Relaxed structures from a DFT study of the reaction Si-O + NH3 → Si-NH2 + H-O of one molecule with one Si-O bond in amorphous La2Si2O7

They can include metastable forms, forms that only their symmetry keeps from distorting, and reference structures, such as a clean host or a free molecule. Many lattices were held, and may come from another functional. Learned potentials proposed many of the starting structures, and made any amorphous part.

A cell of the film with the gas or its products, at a minimum along the reaction's path (3 H, 20 La, 1 N, 70 O and 20 Si atoms), relaxed in r2SCAN+rVV10:
114
Lattice="11.6534 -0.298 -0.0912 -0.302 11.5676 0.1782 -0.0929 0.1776 11.7196" pbc="T T T"
O 10.502 2.74 -0.031
O 0.969 7.477 0.131
Si 3.071 10.78 0.143
La 6.552 5.527 0.162
O 1.34 2.366 0.391
O 4.623 3.783 0.619
Si 0.256 3.513 0.702
La 9.28 8.644 0.71
La 8.145 2.066 0.751
H 4.06 4.47 1.192
O 10.559 6.043 1.199
O 9.976 10.95 1.166
O 5.352 7.999 1.398
La 3.002 7.361 1.486
O 3.707 10.853 1.628
O 6.769 3.79 1.739
H 3.558 1.192 1.771
H 2.797 2.611 1.783
O 6.058 1.437 1.851
Si 5.254 2.847 1.98
N 3.566 2.103 2.227
O 7.635 9.201 2.208
O 0.175 3.872 2.319
O 3.615 5.269 2.297
O 7.345 6.595 2.305
Si 10.068 -0.078 2.511
Si 6.523 8.031 2.53
O 8.541 0.403 2.715
O 11.065 1.226 2.651
O 9.185 3.103 2.771
Si 10.868 6.432 2.77
O 10.272 7.955 2.861
Si 10.701 2.755 3.131
Si 3.112 10.543 3.112
O 2.796 8.953 3.211
O 1.633 11.245 3.188
O 0.806 6.861 3.252
O 5.213 3.489 3.542
La 7.687 4.729 3.719
Si 4.151 4.755 3.755
O 10.206 5.411 3.811
O 10.273 10.455 3.807
La 6.541 0.498 4.037
O 6.24 8.337 4.117
La 0.548 9.358 4.13
O 4.014 11.162 4.28
La 1.991 1.608 4.35
O 5.117 5.836 4.429
O 2.874 4.162 4.592
La 8.628 8.9 4.574
O 11.231 2.791 4.672
La 0.757 5.16 5.101
O 7.354 2.27 5.443
O 8.143 6.673 5.524
O 10.655 8.381 5.742
O 8.099 11.011 5.68
O 1.07 10.935 5.918
O 3.496 1.644 5.957
O 8.751 4.25 6.068
La 5.695 7.148 6.239
O 5.716 10.979 6.417
La 9.653 1.361 6.502
O 1.245 7.436 6.45
Si 7.4 3.381 6.644
Si 8.995 5.788 6.572
O 10.655 5.944 6.584
O 3.478 6.057 6.645
O 6.176 4.417 6.661
O 0.683 1.525 6.839
Si 11.34 7.432 6.817
O 3.594 8.651 6.766
La 3.495 11.045 6.949
La 3.937 3.656 7.004
Si 7.16 10.567 6.956
O 1.487 3.979 7.119
Si 2.742 7.365 7.184
O 7.384 8.993 7.271
Si 0.338 11.427 7.303
O 10.426 10.941 7.515
Si 0.674 2.824 7.888
O 7.978 -0.023 8.002
O 7.994 2.745 7.979
O 10.76 2.866 7.973
O 8.561 6.057 8.094
O 11.251 7.971 8.291
O 1.365 10.974 8.476
O 4.461 1.905 8.782
O 2.562 7.227 8.841
O 5.202 7.106 8.854
La 8.99 8.299 9.092
O 4.736 10.774 9.115
O 1.25 2.335 9.312
O 3.712 4.788 9.282
La 9.372 4.109 9.519
Si 3.892 6.38 9.514
Si 7.948 0.131 9.649
Si 5.076 0.668 9.606
La 1.028 9.192 10.043
O 6.59 0.919 10.185
O 9.145 1.046 10.188
O 10.444 6.253 10.335
O 7.601 10.175 10.382
La 3.041 2.961 10.612
La 5.542 8.868 10.554
O 10.519 9.553 10.56
La 11.37 0.493 10.857
O 4.083 0.637 10.944
O 7.711 4.057 10.974
O 7.628 7.598 10.969
O 4.056 6.705 11.102
O 3.298 9.476 11.28
O 1.404 11.162 11.639
O 0.671 5.074 11.693
Si -0.219 6.47 11.673

A cell of the film after the reaction (3 H, 20 La, 1 N, 70 O and 20 Si atoms), relaxed in r2SCAN+rVV10:
114
Lattice="11.6534 -0.298 -0.0912 -0.302 11.5676 0.1782 -0.0929 0.1776 11.7196" pbc="T T T"
O 10.429 2.833 -0.008
O 0.949 4.701 0.068
Si 2.969 10.784 0.145
La 6.505 5.62 0.228
O 1.15 7.301 0.161
O 1.129 2.099 0.388
Si 0.228 3.37 0.746
La 8.2 1.999 0.76
La 9.198 8.682 0.783
O 9.822 11.122 1.146
O 10.702 5.892 1.189
N 3.564 2.525 1.426
O 5.4 7.938 1.375
H 3.319 1.545 1.586
La 3.085 7.228 1.584
O 3.581 11.034 1.618
O 6.102 1.371 1.711
Si 5.327 2.803 1.696
O 6.656 3.881 1.829
H 2.928 3.107 1.967
O 4.004 5.215 2.324
O 7.429 6.598 2.281
O 0.196 3.74 2.362
O 7.567 9.207 2.365
Si 9.968 -0.06 2.547
Si 6.514 7.964 2.564
Si 10.943 6.358 2.748
O 8.46 0.443 2.803
O 9.178 3.086 2.812
O 10.303 7.859 2.811
O 10.999 1.175 2.892
O 2.744 9.026 3.122
Si 3.064 10.624 3.099
Si 10.686 2.757 3.231
O 0.878 6.819 3.261
O 1.593 11.333 3.294
O 5.04 2.987 3.428
Si 4.283 4.446 3.731
O 10.171 10.327 3.688
La 7.787 4.752 3.764
O 10.293 5.347 3.813
La 6.401 0.76 4.047
O 6.124 8.062 4.14
La 0.501 9.349 4.09
O 4.024 11.175 4.253
O 2.863 4.042 4.478
La 1.751 1.599 4.553
La 8.525 8.95 4.648
O 5.346 5.242 4.656
O 11.224 2.854 4.767
La 0.867 5.193 5.16
O 7.193 2.478 5.539
O 8.169 6.69 5.556
O 10.588 8.416 5.732
O 8.046 11.103 5.716
O 3.38 1.595 6.004
O 0.917 10.882 5.972
O 8.728 4.308 6.204
La 5.7 6.999 6.288
O 1.221 7.565 6.431
O 5.642 11.158 6.43
O 3.333 6.047 6.511
La 9.564 1.396 6.639
Si 9.027 5.853 6.641
O 10.686 5.981 6.591
O 3.656 8.625 6.72
Si 7.366 3.482 6.814
Si 11.31 7.498 6.813
O 0.553 1.445 6.891
Si 7.056 10.646 6.946
La 3.962 3.629 7
La 3.434 11.008 6.964
O 1.507 3.851 7.102
O 6.201 4.531 7.12
Si 2.725 7.396 7.131
O 7.257 9.053 7.202
Si 0.233 11.339 7.397
O 10.33 10.892 7.701
Si 0.658 2.762 7.93
O 7.901 -0.026 8.047
O 8.032 2.711 8.046
O 10.767 2.883 8.056
O 8.62 6.198 8.152
O 11.195 8.036 8.286
O 1.297 10.882 8.53
O 4.408 1.94 8.751
O 5.175 7.119 8.817
O 2.559 7.258 8.791
La 8.946 8.476 9.058
O 4.673 10.794 9.116
O 3.636 4.819 9.197
O 1.234 2.225 9.328
Si 3.872 6.383 9.48
Si 4.957 0.703 9.607
La 9.378 4.17 9.59
Si 7.838 0.167 9.689
La 0.994 9.06 10.12
O 6.474 0.94 10.207
O 9.053 1.063 10.224
O 10.729 6.064 10.298
O 7.516 10.211 10.431
La 5.474 8.896 10.526
O 10.454 9.449 10.641
La 2.939 3.073 10.692
La 11.335 0.423 10.761
O 3.878 0.64 10.861
O 7.674 4.065 11.021
O 7.668 7.626 10.982
H 6.056 3.412 11.122
O 4.058 6.682 11.073
O 3.307 9.479 11.346
O 5.196 3.403 11.619
Si -0.032 6.293 11.701
O 1.281 10.997 11.667

A cell of the film with the gas or its products, at a minimum along the reaction's path (3 H, 20 La, 1 N, 70 O and 20 Si atoms), relaxed in r2SCAN+rVV10:
114
Lattice="11.8146 0.2902 0.0813 0.3112 12.132 0.1225 0.0809 0.1179 11.0929" pbc="T T T"
Si 0.342 2.724 0.139
O 7 2.519 0.228
O 3.839 8.347 0.192
La 9.022 1.055 0.308
Si 5.026 7.17 0.421
O 10.885 8.698 0.572
O 11.094 11.338 0.631
O 11.004 2.154 0.931
Si 3.529 9.788 1.013
La 3.258 3.318 1.072
O 0.849 3.95 1.051
La 0.217 6.234 1.376
O 4.908 10.464 1.536
Si 6.815 3.211 1.719
O 7.197 4.794 1.679
O 7.838 11.727 1.687
O 5.029 7.079 2.048
La 0.853 12.163 1.991
O 7.991 8.688 2.06
O 5.341 2.736 2.153
O 3.02 5.325 2.253
O 2.687 9.394 2.362
La 9.774 10.365 2.597
O 2.738 1.334 2.712
O 7.934 2.569 2.712
La 5.606 0.319 2.764
O 10.124 0.564 2.914
Si 4.144 6.135 3.047
O 12.03 10.251 3.128
O 10.413 5.804 3.215
O 0.977 7.408 3.253
Si 1.419 8.945 3.348
Si 7.484 8.715 3.59
O 5.215 5.113 3.81
La 7.78 5.548 3.87
O 6.772 10.117 3.948
Si 2.602 0.562 4.142
O 3.628 7.108 4.217
O 6.593 7.528 4.185
O 1.457 12 4.334
La 9.174 1.766 4.449
O 8.993 8.498 4.394
O 4.165 11.649 4.368
La 4.575 9.267 4.47
Si 10.805 5.438 4.748
O 6.662 0.766 4.771
O 2.055 9.147 4.839
N 9.159 11.144 5.037
H 8.234 11.592 4.97
O 0.456 4.634 5.136
O 9.543 4.454 5.19
O 4.601 3.025 5.257
Si 5.139 4.555 5.352
O 2.605 1.468 5.528
H 8.988 10.241 5.46
O 10.786 6.915 5.604
H 9.825 11.604 5.671
O 6.713 4.495 5.789
La 1.912 6.76 5.757
Si 9.58 7.988 5.843
Si 3.842 2.117 6.35
O 4.155 5.348 6.34
Si 6.45 0.619 6.369
La 1.044 10.608 6.427
O 8.371 7.111 6.531
O 10.073 9.159 6.814
O 4.67 9.366 6.808
O 4.961 1.057 6.898
O 7.811 1.293 6.935
O 10.425 2.579 6.979
O 6.783 11.169 7.039
O 10.876 12.134 6.957
La 0.741 3.471 7.245
O 1.319 8.39 7.353
La 8.369 3.79 7.514
O 3.186 2.792 7.655
Si 5.823 9.984 7.737
Si 10.856 1.265 7.857
O 1.278 5.641 7.973
Si 7.761 7.423 8.032
O 7.012 8.869 7.969
O 2.552 11.064 7.999
O 0.616 1.174 8.089
O 10.478 5.188 8.141
La 9.09 11.175 8.24
O 6.989 6.072 8.501
La 4.821 4.801 8.65
O 3.482 6.795 8.708
La 11.28 7.703 8.733
O 6.454 3.04 8.818
La 2.967 9.08 9.002
O 9.881 0.965 9.111
O 8.913 7.657 9.139
O 5.258 10.419 9.185
La 2.801 0.638 9.255
Si 2.2 5.966 9.308
O 11.403 10.077 9.286
Si 10.421 4.72 9.691
O 7.009 0.522 9.846
O 11.699 3.695 9.852
O 8.979 4.019 9.903
O 2.76 4.588 9.937
Si 6.242 1.948 10.012
O 1.332 6.976 10.239
O 4.662 1.887 10.407
O 9.18 10.508 10.509
O 10.503 5.961 10.735
Si 10.795 10.161 10.784
O 5.13 5.807 10.883
La 7.967 6.161 10.853
O 1.687 1.819 11.038
O 6.468 7.993 10.989
O 2.754 10.816 11.084
La 6.923 10.32 11.183

A cell of the film with the gas or its products, at a minimum along the reaction's path (3 H, 20 La, 1 N, 70 O and 20 Si atoms), relaxed in r2SCAN+rVV10:
114
Lattice="11.8146 0.2902 0.0813 0.3112 12.132 0.1225 0.0809 0.1179 11.0929" pbc="T T T"
La 9.093 1.081 0.074
Si 0.482 2.567 0.076
O 7.054 2.481 0.235
La 8.303 6.829 0.322
O 6.465 8.376 0.266
O 3.832 8.599 0.287
Si 5.104 7.54 0.565
O 10.93 11.17 0.731
O 11.146 1.932 0.781
O 10.035 8.688 0.794
La 3.35 3.188 1.054
Si 3.461 10.037 1.051
O 0.963 3.652 1.175
O 7.282 4.895 1.488
La 0.426 5.906 1.457
O 4.834 10.771 1.455
O 7.793 11.826 1.54
Si 6.926 3.325 1.649
La 0.834 11.993 1.972
O 5.447 2.862 2.124
O 3.137 5.27 2.182
O 4.998 7.262 2.179
O 2.624 9.728 2.427
O 8.068 7.474 2.536
La 5.57 0.463 2.685
O 2.939 1.252 2.674
La 9.571 10.481 2.66
O 8.009 2.823 2.782
O 1.149 7.507 2.78
O 10.117 0.536 2.949
Si 4.17 6.124 3.05
O 10.606 5.784 3.269
Si 1.392 8.973 3.312
O 11.896 10.204 3.293
O 6.97 9.845 3.474
O 5.306 5.18 3.826
La 7.915 5.39 3.789
Si 7.557 8.378 3.775
Si 2.711 0.493 4.106
O 3.575 7.032 4.231
O 1.556 11.954 4.263
La 4.645 9.185 4.356
O 4.269 11.579 4.375
La 9.196 1.74 4.485
O 9.069 8.654 4.499
O 6.53 0.831 4.719
O 6.598 7.514 4.696
Si 10.937 5.555 4.837
O 2.029 9.004 4.816
H 8.016 10.745 4.914
N 8.895 11.239 5.102
O 0.598 4.773 5.228
O 4.528 3.202 5.281
O 9.667 4.616 5.322
O 2.678 1.456 5.445
Si 5.262 4.65 5.391
H 9.586 10.616 5.528
O 10.901 7.053 5.646
O 6.825 4.433 5.774
H 8.666 11.964 5.778
Si 9.727 8.155 5.893
La 2.27 6.787 6.123
Si 6.342 0.635 6.307
Si 3.803 2.224 6.321
La 0.97 10.516 6.277
O 4.416 5.515 6.45
O 8.586 7.364 6.733
O 4.623 9.308 6.663
O 10.851 12.156 6.741
O 10.298 9.371 6.771
O 4.926 1.18 6.918
O 7.767 1.209 6.859
O 10.359 2.567 6.931
O 6.63 11.166 6.932
La 0.689 3.46 7.221
O 1.191 8.374 7.418
O 3.055 2.822 7.609
La 8.388 3.87 7.576
Si 10.872 1.215 7.699
Si 5.654 9.996 7.667
O 0.622 1.17 7.929
O 2.333 10.961 8.022
O 1.261 5.545 8.085
O 6.878 8.948 8.109
La 9.031 11.197 8.091
Si 7.813 7.59 8.161
O 10.39 5.167 8.291
O 7.169 6.168 8.533
La 11.219 7.537 8.633
O 3.304 6.926 8.652
La 5.028 5.203 8.801
O 6.372 3.202 8.861
O 9.998 0.777 8.984
O 5.035 10.62 9.03
La 2.863 0.609 9.056
O 8.942 7.961 9.262
La 2.398 9.136 9.301
Si 2.191 5.953 9.385
O 7.113 0.682 9.627
O 11.535 9.683 9.691
Si 10.415 4.568 9.815
O 9.196 3.54 9.919
O 11.855 3.738 9.887
Si 6.276 2.037 9.982
O 2.924 4.703 10.076
O 1.241 6.913 10.3
O 9.073 10.641 10.306
O 4.76 1.707 10.464
O 5.21 6.312 10.83
O 1.853 1.753 10.872
O 10.473 5.805 10.868
Si 10.508 10.028 10.883
La 6.689 10.782 10.903
O 2.578 10.955 11.13

A cell of the film after the reaction (3 H, 20 La, 1 N, 70 O and 20 Si atoms), relaxed in r2SCAN+rVV10:
114
Lattice="11.8146 0.2902 0.0813 0.3112 12.132 0.1225 0.0809 0.1179 11.0929" pbc="T T T"
Si 0.299 2.647 0.248
O 6.994 2.638 0.244
O 4.018 8.573 0.264
La 8.937 1.014 0.371
O 10.821 8.751 0.42
Si 5.158 7.358 0.494
O 11.04 11.386 0.627
Si 3.435 10.008 0.944
O 4.551 11.174 1.035
O 10.97 2.098 1.088
La 3.274 3.278 1.101
O 0.86 3.855 1.163
La 0.46 6.141 1.432
O 7.772 11.707 1.692
Si 6.904 3.268 1.784
O 7.37 4.835 1.833
O 5.101 7.085 2.096
La 0.809 12.12 2.06
O 5.387 2.872 2.203
O 3.041 5.372 2.232
O 8.131 8.196 2.334
O 2.809 9.589 2.419
La 9.844 10.118 2.519
La 5.429 0.425 2.632
O 7.979 2.402 2.646
O 2.752 1.362 2.745
O 5.945 9.841 2.777
O 0.284 9.958 2.961
Si 4.146 6.183 3.066
O 1.113 7.47 3.14
O 10.353 12.378 3.232
Si 1.507 9 3.331
Si 7.14 8.933 3.38
O 10.635 6.088 3.494
H 10.313 7.463 3.849
O 5.229 5.206 3.869
La 7.792 5.925 3.985
Si 2.588 0.625 4.198
O 3.594 7.157 4.221
O 9.908 8.313 4.32
N 8.031 10.146 4.342
O 6.553 7.862 4.448
O 4.171 11.73 4.422
O 1.458 12.041 4.409
La 9.05 1.503 4.527
H 7.523 11.027 4.452
La 4.45 9.339 4.609
O 6.617 0.587 4.682
O 2.006 9.183 4.877
Si 10.917 5.518 5.012
O 0.54 4.582 5.277
H 8.232 9.811 5.28
O 4.736 3.093 5.388
Si 5.188 4.654 5.414
O 9.528 4.735 5.352
O 2.624 1.624 5.511
O 6.754 4.711 5.851
La 2.022 6.762 5.944
Si 9.97 8.122 5.941
O 11.086 6.915 6.03
Si 6.394 0.565 6.288
Si 3.87 2.171 6.395
O 4.16 5.414 6.392
O 8.563 7.462 6.508
La 0.88 10.61 6.502
O 7.747 1.264 6.83
O 10.326 9.425 6.772
O 10.744 12.266 6.849
O 4.93 1.015 6.859
O 4.692 9.26 6.938
O 10.406 2.69 7.008
O 6.748 11.12 6.959
La 0.775 3.46 7.377
La 8.416 3.925 7.549
O 1.358 8.406 7.45
O 3.209 2.786 7.726
Si 10.778 1.326 7.828
Si 5.833 9.993 7.783
Si 7.899 7.554 8.033
O 2.533 11.094 7.963
O 0.549 1.146 8.082
O 1.327 5.636 8.134
O 7.081 8.973 8.121
La 9.081 11.215 8.19
O 10.544 5.223 8.255
O 7.129 6.187 8.418
La 4.958 4.949 8.707
O 3.517 6.843 8.715
O 6.475 3.114 8.805
La 11.374 7.742 8.918
La 2.985 9.134 9.021
O 9.798 1.027 9.081
O 9.037 7.745 9.158
O 11.343 10.221 9.217
O 5.217 10.561 9.161
La 2.793 0.604 9.29
Si 2.295 6.003 9.409
Si 10.433 4.769 9.802
O 6.953 0.627 9.888
Si 6.231 2.076 10.039
O 11.634 3.653 9.987
O 8.936 4.208 9.998
O 2.895 4.667 10.078
O 4.65 2.034 10.435
O 1.47 7.034 10.363
O 9.108 10.619 10.483
Si 10.732 10.271 10.713
O 10.622 6.007 10.845
O 5.308 6.052 10.838
La 8.092 6.359 11.023
O 2.403 10.666 10.998
O 1.645 1.764 11.07
O 6.625 8.188 11.142
La 6.758 10.541 11.162

A cell of the film after the reaction (3 H, 20 La, 1 N, 70 O and 20 Si atoms), relaxed in r2SCAN+rVV10:
114
Lattice="11.8269 -0.1896 -0.4347 -0.1991 11.0832 0.3887 -0.4164 0.3654 11.9932" pbc="T T T"
La 5.869 4.387 0.239
O 1.007 4.156 0.508
O 3.675 3.567 0.829
O 10.968 5.853 0.793
O 4.469 6.54 0.928
La 7.652 9.917 1.245
Si 2.25 3.832 1.518
O 9.725 8.488 1.545
O 6.421 2.532 1.659
H 4.138 7.062 1.683
O 0.986 8.458 1.682
O 8.552 0.803 1.901
La -0.045 0.968 1.853
La 4.166 1.287 1.994
La 8.902 5.978 1.97
O 7.115 7.678 1.953
O 1.81 2.406 2.199
O 6.723 5.267 2.415
O 3.54 8.846 2.367
O 5.684 10.483 2.425
Si 7.741 2.064 2.506
O 1.857 10.917 2.464
O 8.914 3.289 2.637
O 2.231 4.919 2.721
Si 1.953 9.323 2.658
H 4.228 5.574 3.014
Si 10.022 8.835 3.12
Si 6.344 6.856 3.164
O 11.13 10.051 3.151
La 0.74 6.628 3.325
Si 4.767 9.431 3.267
O 10.92 4.727 3.399
O 11.194 1.99 3.478
N 4.806 6.15 3.621
Si 10.214 3.283 3.685
O 10.511 7.433 3.817
O 4.13 2.532 3.907
O 5.769 8.356 3.923
O 8.732 9.492 3.853
O 7.204 1.812 4.032
O 1.657 8.746 4.158
H 4.241 6.648 4.31
O 7.585 6.619 4.361
O 4.245 10.366 4.495
La 2.069 3.173 4.585
La 5.813 3.969 4.676
La 6.913 10.561 5.022
O 9.723 3.461 5.22
La 10.716 10.727 5.459
O 3.642 4.548 5.626
O 1.246 5.596 5.621
O 8.905 0.056 5.932
La 10.612 5.62 5.901
Si 7.335 6.936 5.972
O 3.391 7.217 5.993
Si 2.759 5.757 6.245
La 2.777 9.513 6.173
O 6.046 6.019 6.29
O 6.993 8.474 6.454
O 11.308 1.439 6.696
O 7.18 3.518 6.732
O 1.903 2.647 6.852
O 8.629 6.445 6.852
O 1.095 11.082 6.87
La 9.068 2.079 7.049
O 6.641 0.268 7.2
O 10.341 9.159 7.185
Si 1.051 1.359 7.379
O 3.729 11.225 7.543
Si 5.238 0.784 7.765
O 5.099 2.466 7.78
O 2.901 5.543 7.885
O 10.168 4.236 8.046
La 4.963 7.021 8.04
O -0.098 7.123 8.022
Si 6.394 3.447 8.124
Si 11.037 8.227 8.297
La 8.216 9.614 8.285
O 3.129 8.596 8.423
O 6.088 4.852 8.828
O 9.549 0.338 8.898
O 1.605 1.273 8.916
La 2.886 3.373 8.893
O 7.475 2.609 9.125
Si 11.189 3.883 9.263
La 8.394 5.688 9.32
O 6.919 7.726 9.288
O 9.815 7.796 9.337
O 5.06 0.474 9.389
O 0.889 4.521 9.535
La 1.758 6.941 9.567
O 11.108 2.319 9.662
O 0.342 9.14 9.674
La 2.572 10.39 9.855
Si 10.235 1.033 10.16
O 4.197 6.451 10.439
O 4.68 2.939 10.489
O 10.456 4.758 10.503
Si 4.994 1.383 10.778
Si 7.663 2.447 10.791
Si 7.02 8.056 10.898
O 9.082 1.726 11.12
O 8.014 9.32 11.063
O 6.568 1.313 11.301
O 7.555 3.933 11.342
O 2.817 8.571 11.255
O 0.325 6.94 11.373
O 5.523 8.566 11.391
O 7.548 6.659 11.542
Si 4.122 7.698 11.49
La 10.756 8.706 11.514
O 3.868 0.667 11.64
O 10.865 11.169 11.572
Si -0.415 5.707 12.055

A cell of the film after the reaction (3 H, 20 La, 1 N, 70 O and 20 Si atoms), relaxed in r2SCAN+rVV10:
114
Lattice="11.8269 -0.1896 -0.4347 -0.1991 11.0832 0.3887 -0.4164 0.3654 11.9932" pbc="T T T"
O 5.106 -0.057 -0.031
La 5.962 4.367 0.109
Si -0.077 5.246 0.223
La -0.086 8.607 0.327
O 10.621 5.81 0.644
H 7.431 7.057 0.739
O 3.564 3.781 0.845
O 0.715 3.959 0.864
O 4.887 6.471 0.907
La 7.446 10.074 1.241
La 11.421 1.064 1.313
O 9.9 8.73 1.444
O 7.228 7.589 1.584
O 6.608 2.672 1.715
Si 2.163 3.786 1.658
O 8.733 0.982 1.755
La 4.358 1.537 1.829
O 0.952 10.673 1.962
O 2.008 2.246 2.234
O 1.534 8.213 2.226
O 6.704 5.39 2.348
Si 5.763 6.83 2.28
O 5.267 8.45 2.422
Si 7.964 2.192 2.522
La 9.072 6.166 2.469
O 9.124 3.45 2.636
O 2.111 4.818 2.926
Si 1.739 9.679 2.922
O 3.319 10.219 2.92
Si 9.946 9.11 3.032
O 5.815 10.9 2.991
H 3.884 5.778 3.189
O 11.536 2.366 3.335
Si 4.808 9.668 3.326
O 10.702 10.517 3.336
O 10.956 5.044 3.513
O 8.378 9.327 3.452
N 4.727 6.216 3.584
Si 10.443 3.493 3.674
O 10.681 7.853 3.802
O 4.341 2.486 3.892
La 1.018 6.726 3.895
O 7.55 1.921 4.072
H 4.435 6.83 4.341
O 1.393 9.525 4.513
La 5.924 4.119 4.57
La 2.2 2.969 4.654
O 8.484 6.298 4.811
O 4.928 9.393 4.904
La 7.157 10.629 5.075
O 9.985 3.455 5.216
O 3.725 4.524 5.663
O 2.789 7.068 5.739
La 11.174 10.384 5.652
O 1.146 5.102 5.896
La 10.518 5.564 6.145
O 6.175 6.223 6.102
Si 7.658 6.901 6.087
O 9.086 11.02 6.246
Si 2.658 5.549 6.321
O 7.491 8.509 6.304
La 3.039 9.416 6.269
O 7.287 3.583 6.621
La 9.244 2.019 6.873
O 2.293 2.346 6.947
O -0.18 1.454 7.132
O 6.975 0.378 7.251
O 8.58 6.377 7.375
O 10.523 8.987 7.391
O 1.425 10.746 7.404
O 4.122 11.093 7.505
Si 1.343 1.182 7.589
Si 5.523 0.768 7.807
O 5.333 2.431 7.88
O 3.003 5.508 7.923
O 10.377 4.031 8.017
La 5.066 6.835 8.026
Si 6.607 3.49 8.055
La 8.405 9.632 8.318
O -0.194 6.906 8.418
O 3.27 8.402 8.428
Si 11.12 8.129 8.615
O 9.597 0.511 8.789
O 6.115 4.807 8.835
O 7.765 2.768 9.037
La 3.112 3.294 8.958
O 1.909 1.192 9.135
O 6.87 7.894 9.127
Si 11.387 3.784 9.257
O 5.235 0.423 9.417
O 1.101 4.415 9.582
La 8.561 5.832 9.639
O 11.437 2.222 9.666
La 1.783 6.752 9.726
O 9.91 7.928 9.715
La 2.798 10.172 9.81
O 0.537 8.993 9.869
Si 10.39 1.041 10.062
O 10.635 4.703 10.445
O 4.157 6.327 10.463
Si 7.95 2.588 10.686
Si 6.793 8.276 10.707
Si 5.312 1.243 10.844
O 4.644 2.714 10.77
O 7.68 9.561 11.017
O 9.387 1.944 11.058
O 5.255 8.674 11.122
O 6.911 1.422 11.159
O 7.712 4.046 11.278
O 7.178 6.829 11.4
O 2.724 8.391 11.402
O 10.827 11.052 11.428
Si 4.095 7.589 11.516
O 0.534 6.737 11.734
